Computed values

Task: estimate the DFT (PBE) result for ZnSrAsI (Pmm2).
Answer: calculated min. direct gap 1.491 eV

Task: estimate the DFT (LDA) result for antifluorite Na2S ((001)-plane biaxial strain: +1.6%, cell clamped out of plane).
Answer: total energy per atom referenced to zero strain 2.668 meV per atom and average in-plane stress (tensile positive) 1.199 GPa